Computed values

MoO2Cl2 on O-precovered Mo(110) (half monolayer, threefold hollows, 2×1 periodicity), not dissociated, surface concentration 0.89E14 cm-2; vdW-DF2 (remark: partly dissociated, with a bond stretched by over 18%); shortest bond from adsorbate O to surface Mo: 2.10 Å